DFT results

crystal & space group & case & functional & remark & calculated bandgap energy [eV] \\
\hline
AlIn4P4Sb & I-4m2 & (100) facet, film 6.3 angstroms in thickness & GGA-PBEsol & - & 0.00 \\
Hf4SiP & P4/mcc & (101) facet, film 8.1 angstroms in thickness & HSE & - & 0.00 \\
CrCsSe2 & R-3m & (11-20) facet, film 7.7 angstroms in thickness & GGA-PBEsol & doubtful: the gap is so narrow that the bands may be crossed or inverted & 0.05 \\
NbW4S5Se5 & Cm & sheet, 2 layers & rVV10 & - & 0.00 \\